Simulation summary

At the r2SCAN meta-GGA level, hexagonal Y3MgAlS7 (space group P63, #173) (remark: signs depend on the cell's orientation) shows an ionic contribution to the Pockels coefficient r33 of 0.68 pm/V, an ionic contribution to the Pockels coefficient r13 of -1.19 pm/V, an ionic contribution to the Pockels coefficient r51 of -0.51 pm/V and an ionic contribution to the Pockels coefficient r41 of 0.00 pm/V.